AuO(IO3) in Cc / DFT (PBE) / net spin moment: 0.00 μ_B/atom
Ba2MgAs2O6 in R-3m / HSE06 hybrid DFT / computed lowest direct bandgap: 5.22 eV
Mn4Si (manganese silicide) in Immm / r2SCAN meta-GGA / computed VBM–CBM gap: 0.00 eV
TlBiCdTe3 (thallium bismuth cadmium telluride) in P-3m1 / r2SCAN+rVV10 / cell volume per atom: 35.0 Å^3/atom